Compound & Symmetry & System & Functional & Result \\
\hline
trigonal HfSe₄Sn & P-3m1 & In substitutional on Hf (In_Hf), 1 of 4 replaced & rev-vdW-DF2 & lattice constant a 3.839 Å; lattice constant c 12.00 Å; mean distance from the doped site to its 6 nearest neighbours 2.770 Å; change in volume per atom -0.690 % \\
tetragonal Cl₄Pa & I4₁/amd & (001)-oriented surface, d_slab = 7.5 Å & r2SCAN & electron affinity 4.9 eV \\
Zr3GeO & Cmcm & (100) surface, 5.3 Å film & EV93 & density of states within about 0.2 eV of the Fermi level 0.609 states/eV per atom \\
monoclinic AlInSe₂ & Cc & S substitutional on Se (S_Se) (site 2 of 2), 1 of 16 replaced & PBEsol & calculated widest gap near the Fermi level 0.658 eV; calculated gap between filled and empty levels 0.658 eV \\